amorphous Al2O3 with 7.2 OH per nm², reaction Mo(cht)(CO)3 → Mo(cht)(CO)2* + CO (Mo(cht)(CO)3 = tricarbonyl(cycloheptatriene)molybdenum) at a full inhibitor layer of aniline (bound by aniline + OH* → C6H6N* + H2O; 4.5 per nm²), less one molecule per cell,, 1.11 nm² cell, gas at 10 Pa by transition-state theory on r2SCAN+rVV10 (remark: not checked against measurements; from a constrained structure, not a true saddle; one patch of a glass that a learned potential made; the slab has a lower form; with estimated vibrations) => log10 of the frequency factor for reaction of the adsorbed molecule in s⁻¹ at 250 °C 11.8, common logarithm of the forward reaction rate coefficient (per second, from the adsorbed state) at 250 °C -32.9
bare Ru(0001), reaction [C6H5N]H* + Ti(NMe2)4 → [C6H5N]Ti(NMe2)3* + HNMe2 (Ti(NMe2)4 = tetrakis(dimethylamido)titanium) at a full inhibitor layer of aniline (bound by aniline → C6H6N* + ½ H2; 1.9 per nm²), 1.57 nm² cell, gas at 10 Pa by transition-state theory on r2SCAN+rVV10 (remark: not checked against measurements; with estimated vibrations) => log10 of the frequency factor for reaction of the adsorbed molecule in s⁻¹ at 250 °C 8.1, common logarithm of the forward reaction rate coefficient (per second, from the adsorbed state) at 250 °C 3.6
a-HfO2 with an OH site density of 6.7 sites/nm², reaction Hf(MeCp)2Me(OMe) → Hf(MeCp)2(OMe)* + Me* (Hf(MeCp)2Me(OMe) = methoxo(methyl)bis(methylcyclopentadienyl)hafnium), 1.19 nm² supercell, gas pressure 10 Pa by transition-state theory on r2SCAN+rVV10 (remark: this method missed its lab check on sticking probabilities; a lower path may exist; one patch of a glass that a learned potential made; other bonds change too; with estimated vibrations) => log10 of the frequency factor for reaction of the adsorbed molecule in s⁻¹ at 250 °C 11.4, common logarithm of the forward reaction rate coefficient (per second, from the adsorbed state) at 250 °C -4.2
amorphous SiO2 with 4.1 OH per nm², carrying the product of O-H* + Mo(PhEt)2 → O-Mo(PhEt)(PhEt·H)*, reaction Mo(PhEt)(PhEt·H)* + H2 → Mo(PhEt·H)(H2)* + PhEt (with the co-reactant's H-H bond parted), 1.45 nm² cell, gas at 10 Pa by transition-state theory on r2SCAN+rVV10 (remark: not checked against measurements; a lower path may exist; one patch of a glass that a learned potential made; the precursor's own reaction is doubtful; the slab has a lower form; with estimated vibrations) => log10 of the frequency factor for reaction of the adsorbed molecule in s⁻¹ at 250 °C 11.3, common logarithm of the forward reaction rate coefficient (per second, from the adsorbed state) at 250 °C 0.5
clean TiN(100), reaction [C4H9O3P]H* + MoCl5 → [C4H9O3P]MoCl4* + HCl at a full inhibitor layer of butylphosphonic acid (bound by BuPO3H2 → PC4H10O3* + ½ H2; 5.6 per nm²), 1.78 nm² supercell, gas pressure 10 Pa by transition-state theory on r2SCAN+rVV10 (remark: not checked against measurements; from a constrained structure, not a true saddle; the adsorbed precursor is ionized, so this holds only at about one per cell; with estimated vibrations) => log10 of the frequency factor for reaction of the adsorbed molecule in s⁻¹ at 400 °C 10.8, common logarithm of the forward reaction rate coefficient (per second, from the adsorbed state) at 400 °C -34.8
β-Si3N4(0001) with 6.0 OH and 6.0 NH per nm², carrying the product of O-H* + Ru(tmm)(CO)3 → O-Ru(CO)3(tmm·H)*, reaction Ru(CO)3(tmm·H)* + H2 → RuH(CO)3(tmm·H)* + H* (with that H on an atom that held the fragment), 1.50 nm² supercell, gas pressure 10 Pa by transition-state theory on r2SCAN+rVV10 (remark: not checked against measurements; the slab has a lower form; with estimated vibrations) => log10 of the frequency factor for reaction of the adsorbed molecule in s⁻¹ at 250 °C 13.5, common logarithm of the forward reaction rate coefficient (per second, from the adsorbed state) at 250 °C 5.6
W (110), bare, reaction Ru(EtCp)2 → Ru(EtCp)* + EtCp* (Ru(EtCp)2 = bis(ethylcyclopentadienyl)ruthenium) at a full inhibitor layer of ethanol (bound by EtOH → C2H5O* + ½ H2; 6.7 per nm²), 1.48 nm² supercell, gas pressure 10 Pa by transition-state theory on r2SCAN+rVV10 (remark: not checked against measurements; from a constrained structure, not a true saddle; the inhibitors move aside, over an unknown barrier; with estimated vibrations) => log10 of the frequency factor for reaction of the adsorbed molecule in s⁻¹ at 250 °C 12.6, common logarithm of the forward reaction rate coefficient (per second, from the adsorbed state) at 250 °C -56.2